DFT results

PET-OMat-S (machine-learned potential) gives Ag4Zn2Al in Cmmm a volume of 17.6 Å³/atom.